Computed values

At the PW6B95-D3(BJ)//ωB97X-D3(BJ) level, the gas-phase oxidative addition Pt(CH3)2(cod) + Si2H6 → Pt(SiH3)2(CH3)2(cod) (cod: 1,5-cyclooctadiene) (remark: the same calculation in ωB97M-V missed its lab check on transition metals' reaction enthalpies) shows a reaction enthalpy at 298 K of -36.5 kJ/mol.
According to r²SCAN-D4//PBE0-D3(BJ), the gas-phase reaction Mg(hfac)2 + H2O → Mg(OH)(hfac) + Hhfac (hfac: hexafluoroacetylacetonato) (remark: not checked against measurements) has a reaction enthalpy at 298 K of 160.2 kJ/mol.
According to PBE0-D3(BJ)//ωB97X-D3(BJ), the gas-phase oxygen transfer PtCl2(CO) + N2O → PtOCl2(CO) + N2 (remark: the same calculation in ωB97M-V missed its lab check on transition metals' reaction enthalpies; strong spin-orbit coupling is left out) has a reaction enthalpy at 298 K of -8.1 kJ/mol.
At the r²SCAN+rVV10//PBE0-D3(BJ) level, the gas-phase reaction AlH2I → AlH2 + I (remark: not checked against measurements) shows a reaction enthalpy at 298 K of 343.1 kJ/mol.
According to rev-vdW-DF2//PBE0-D3(BJ), the gas-phase reaction AlH(CH3)2 → Al(CH3)2 + H (remark: not checked against measurements) has a reaction enthalpy at 298 K of 345.6 kJ/mol.
At the ωB97M-V//PBE0-D3(BJ) level, the gas-phase reaction Al(Me-amd)I2 → Al(Me-amd)I + I (Me-amd: N,N'-dimethylacetamidinate) (remark: not checked against measurements) shows a reaction enthalpy at 298 K of 361.4 kJ/mol.
According to r²SCAN-D4//PBE0-D3(BJ), the gas-phase reaction TiCl3(NEtMe) → TiHCl3 + MeN=CHMe (remark: not checked against measurements) has a reaction enthalpy at 298 K of 226.8 kJ/mol.
At the ωB97M-V//PBE0-D3(BJ) level, the gas-phase reaction Te(OiPr)2 + H2O → Te(OH)(OiPr) + iPrOH (remark: not checked against measurements) shows a reaction enthalpy at 298 K of 12.9 kJ/mol, a Gibbs energy of reaction at 298 K and 1 bar of 0.0 kJ/mol, a Gibbs energy of reaction at 500 K and 1 bar of -10 kJ/mol and a Gibbs energy of reaction at 700 K and 1 bar of -20 kJ/mol.
At the r²SCAN-D4//PBE0-D3(BJ) level, the gas-phase reaction CH2C(NH2)NH2 → CH2C(NH)NH2 + H shows a reaction enthalpy at 298 K of 338.0 kJ/mol.
According to r²SCAN-D4//PBE0-D3(BJ), the gas-phase reaction TeH(NiPr2) → TeH2 + iPrN=CMe2 (remark: not checked against measurements) has a reaction enthalpy at 298 K of 6.0 kJ/mol.
At the PBE0-D3(BJ)//ωB97X-D3(BJ) level, the gas-phase reaction Mo(cyclo[CH2CHCHCHCHCHCH])(CO)2 + SiH3OH → MoH(cyclo[CH2CHCHCHCHCHCH])(OSiH3)(CO)2 (second reactant: a molecular model of a lone silanol, in its smallest model; surface modeled: silica) (remark: not checked against measurements) shows a reaction enthalpy at 298 K of -62.8 kJ/mol.
According to r²SCAN-D4//PBE0-D3(BJ), the gas-phase reaction ZrCp2Cl2 + NH3 → ZrCp2Cl(NH2) + HCl (remark: not checked against measurements) has a reaction enthalpy at 298 K of 97.3 kJ/mol.
According to ωB97M-V//ωB97X-D3(BJ), the gas-phase protolysis RhCl(CO)2 + CH3CH(CH3)OH → Rh(CH3CH(CH3)O)(CO)2 + HCl (remark: this method missed its lab check on transition metals' reaction enthalpies) has a reaction enthalpy at 298 K of 48.6 kJ/mol, a Gibbs energy of reaction at 100 °C and 1 bar of 66.9 kJ/mol, a Gibbs energy of reaction at 200 °C and 1 bar of 72.1 kJ/mol, a Gibbs energy of reaction at 300 °C and 1 bar of 77.3 kJ/mol and a Gibbs energy of reaction at 400 °C and 1 bar of 82.4 kJ/mol.
At the ωB97M-V//PBE0-D3(BJ) level, the gas-phase reaction BiH2(NiPr2) → BiH + HNiPr2 (remark: not checked against measurements; spin-orbit coupling is treated only roughly) shows a reaction enthalpy at 298 K of -35.0 kJ/mol, a Gibbs energy of reaction at 298 K and 1 bar of -79 kJ/mol, a Gibbs energy of reaction at 500 K and 1 bar of -109 kJ/mol and a Gibbs energy of reaction at 700 K and 1 bar of -138 kJ/mol.
At the ωB97M-V//ωB97X-D3(BJ) level, the silylation channel of the gas-phase SiH3N(CH3)2 + SiH4 reaction leading to CH3N(CH3)SiH2SiH3 + H2 (remark: not checked against measurements) shows a reaction enthalpy at 298 K of 21.6 kJ/mol, a Gibbs energy of reaction at 100 °C and 1 bar of 26.9 kJ/mol, a Gibbs energy of reaction at 200 °C and 1 bar of 28.3 kJ/mol, a Gibbs energy of reaction at 300 °C and 1 bar of 29.2 kJ/mol and a Gibbs energy of reaction at 400 °C and 1 bar of 30.0 kJ/mol.
At the CCSD(T)//ωB97X-D3(BJ) level, the gas-phase reaction HfCl4 + SiH3NHSiH3 → Hf(N(SiH3)2)Cl3 + HCl (second reactant: a molecular model of an imide bridge; surface modeled: silicon nitride) (remark: not checked against measurements) shows a reaction enthalpy at 298 K of 49.4 kJ/mol.
According to r²SCAN-D4//ωB97X-D3(BJ), the gas-phase ligand exchange Ru(EtCp)(dmpd) + Al(CH3)3 → Ru(EtCp)(CH3) + Al(dmpd)(CH3)2 (dmpd: 2,4-dimethylpentadienyl) (remark: not checked against measurements) has a reaction enthalpy at 298 K of 269.8 kJ/mol.
At the ωB97M-V//ωB97X-D3(BJ) level, the gas-phase abstraction Cu(iPr-amd) + Cl → Cu(CH3CH(CH3)NC(CH3)NC(CH3)CH3) + HCl (iPr-amd: N,N'-diisopropylacetamidinate) (remark: this method missed its lab check on transition metals' reaction enthalpies) shows a reaction enthalpy at 298 K of -88.2 kJ/mol, a Gibbs energy of reaction at 100 °C and 1 bar of -95.5 kJ/mol, a Gibbs energy of reaction at 200 °C and 1 bar of -98.2 kJ/mol, a Gibbs energy of reaction at 300 °C and 1 bar of -101.0 kJ/mol and a Gibbs energy of reaction at 400 °C and 1 bar of -103.8 kJ/mol.
At the PBE0-D3(BJ) level, the gas-phase reaction CH3N(CH3)CH2CH2NCH2 → HN(CH3)2 + CH2CHNCH2 (remark: not checked against measurements) shows a reaction enthalpy at 298 K of 69.9 kJ/mol and a reaction entropy at 298 K and 1 bar of 174 J/(mol K).
At the r²SCAN-D4//ωB97X-D3(BJ) level, the formation of HfF3 and SiH3F from HfF4 and SiH3 via gas-phase abstraction (remark: the same calculation in ωB97M-V missed its lab check on transition metals' reaction enthalpies; strong spin-orbit coupling is left out) shows a reaction enthalpy at 298 K of 44.8 kJ/mol.
According to ωB97M(2)//PBE0-D3(BJ), the gas-phase reaction Mo((CH3)3CN)2Cl2 → Mo((CH3)3CN)2Cl + Cl (remark: not checked against measurements) has a reaction enthalpy at 298 K of 415.1 kJ/mol.
According to PW6B95-D3(BJ)//ωB97X-D3(BJ), the exchange reaction WOCl4(g) + AlI3(g) → WOCl3I(g) + AlClI2(g) (remark: not checked against measurements) has a reaction enthalpy at 298 K of -2.4 kJ/mol.
According to r²SCAN-D4//ωB97X-D3(BJ), the gas-phase silylation WH2Cp2 + Si2H6 → WH(SiH3)Cp2 + SiH4 (remark: not checked against measurements) has a reaction enthalpy at 298 K of -24.8 kJ/mol.
According to ωB97M-V//ωB97X-D3(BJ), the gas-phase reaction SiCl4 + CH3OH → SiCl3OCH3 + HCl has a reaction enthalpy at 298 K of -30.8 kJ/mol, a Gibbs energy of reaction at 100 °C and 1 bar of -30.6 kJ/mol, a Gibbs energy of reaction at 200 °C and 1 bar of -30.2 kJ/mol, a Gibbs energy of reaction at 300 °C and 1 bar of -29.9 kJ/mol and a Gibbs energy of reaction at 400 °C and 1 bar of -29.5 kJ/mol.
At the ωB97M-V//ωB97X-D3(BJ) level, the addition reaction RuO4 + HI → RuO3(OH)I in the gas phase (remark: not checked against measurements; a species has a lower, rearranged form) shows a reaction enthalpy at 298 K of 68.4 kJ/mol, a Gibbs energy of reaction at 100 °C and 1 bar of 111.2 kJ/mol, a Gibbs energy of reaction at 200 °C and 1 bar of 122.8 kJ/mol, a Gibbs energy of reaction at 300 °C and 1 bar of 134.3 kJ/mol and a Gibbs energy of reaction at 400 °C and 1 bar of 145.7 kJ/mol.
According to ωB97M-V//PBE0-D3(BJ), the gas-phase reaction Si(nBu)Cl3 → SiHCl3 + C4H8 (C4H8: 1-butene) (remark: not checked against measurements) has a reaction enthalpy at 298 K of 141.4 kJ/mol, a Gibbs energy of reaction at 298 K and 1 bar of 92 kJ/mol, a Gibbs energy of reaction at 500 K and 1 bar of 55 kJ/mol and a Gibbs energy of reaction at 700 K and 1 bar of 18 kJ/mol.
At the ωB97M-V//PBE0-D3(BJ) level, the gas-phase reaction MoBr4 → MoBr3 + Br (remark: not checked against measurements) shows a reaction enthalpy at 298 K of 254.9 kJ/mol.
According to PW6B95-D3(BJ)//ωB97X-D3(BJ), the silylation channel of the gas-phase SiHCl3 + SiH4 reaction leading to SiH3SiCl3 + H2 (remark: not checked against measurements) has a reaction enthalpy at 298 K of 7.3 kJ/mol.
At the rev-vdW-DF2//PBE0-D3(BJ) level, the gas-phase reaction Al(N(CH3)2)2(Me-amd) → Al(CH3NCH2)(N(CH3)2)(Me-amd) + H (Me-amd: N,N'-dimethylacetamidinate) (remark: not checked against measurements) shows a reaction enthalpy at 298 K of 361.0 kJ/mol.
At the CCSD(T)//ωB97X-D3(BJ) level, the gas-phase ligand exchange MoOCl4 + AlH3 → MoH(O)Cl3 + AlH2Cl (remark: not checked against measurements) shows a reaction enthalpy at 298 K of -115.7 kJ/mol.
According to PBE0-D3(BJ), the gas-phase reaction Si(OEt)4 + H2S → Si(OEt)3(SH) + EtOH (remark: not checked against measurements) has a reaction enthalpy at 298 K of 48.9 kJ/mol and a reaction entropy at 298 K and 1 bar of 40 J/(mol K).
According to r²SCAN-D4//PBE0-D3(BJ), the gas-phase reaction SnMe3(OEt) → SnHMe3 + MeCHO (remark: not checked against measurements) has a reaction enthalpy at 298 K of 97.3 kJ/mol.